Calculated properties

| Crystal | Space group | System | Functional | Result |
|---|---|---|---|---|
| TiTaO4 | I41md | (110) surface, 9.5 Å film | DFT (PBE) | mean nearest-neighbor separation 1.936 Å; vertical distance between the film's topmost and bottommost nuclei 9.168 Å; minimum nearest-neighbour distance 1.874 Å |
| Cu2Sb | P4/nmm | (001) surface, 18.5 Å film | DFT (PBE) | mean nearest-neighbor separation 2.614 Å; vertical distance between the film's topmost and bottommost nuclei 16.18 Å; minimum nearest-neighbour distance 2.538 Å |
| indium telluride InTe | #225 | (001) surface plane, 6.3 Å film | DFT (PBE) | mean nearest-neighbor separation 3.041 Å; vertical distance between the film's topmost and bottommost nuclei 3.478 Å; minimum nearest-neighbour distance 3.041 Å |
| Ti2CN | Pmmn | (010) surface, 8.5 Å film | DFT (PBEsol) | mean nearest-neighbor separation 2.057 Å; vertical distance between the film's topmost and bottommost nuclei 6.487 Å; minimum nearest-neighbour distance 1.968 Å |
| HfTiO4 | Pmma | (100) surface, 7.8 Å film | DFT (r2SCAN) | mean nearest-neighbor separation 1.918 Å; vertical distance between the film's topmost and bottommost nuclei 6.405 Å; minimum nearest-neighbour distance 1.797 Å |
| ordered In0.75Ga0.25Se | #6 | 2D form, 2 layers | PBE+D3(BJ) | mean nearest-neighbor separation 2.588 Å; distance between the outermost atomic planes 13.60 Å; mean interlayer distance 8.238 Å |
| titanium niobium oxide TiNbO4 | #119 | (100) surface plane, 3.9 Å film | DFT (PBEsol) | mean nearest-neighbor separation 1.867 Å; vertical distance between the film's topmost and bottommost nuclei 2.312 Å; minimum nearest-neighbour distance 1.783 Å |
| CoPtSi2 | - | (010) film, about 12 Å thick (on the ordered crystal's own axes), with Ni for the outermost Pt | DFT (PBEsol) | mean nearest-neighbor separation 2.267 Å; distance between the outermost atomic planes 10.10 Å; nearest-neighbour separation between a substitutional atom and the host film 2.226 Å |